Computed values

At the PBEsol level, intermetallic Ni2AuSn2 (P3m1) (under 3 GPa) (remark: without LO-TO splitting) shows an ω_max(Γ) of 251 1/cm.